First-principles data

crystal & space group & functional & remark & formation energy [eV per atom] \\
\hline
MgY$_{2}$Ag & P4mm & PET-OMat-S (machine-learned potential) & - & -0.15 \\
TiAl$_{5}$TaCr$_{2}$ & Cm & optPBE-vdW & doubtful: it includes the strain energy of another functional's geometry & -0.14 \\
Cs$_{3}$FeSe$_{4}$ & I4/mmm & LDA & not the ground state; doubtful: it includes the strain energy of another functional's geometry & -0.58 \\
CaMgCu$_{2}$Al$_{2}$ & P$\bar{3}$m1 & LDA & doubtful: it includes the strain energy of another functional's geometry & -0.20 \\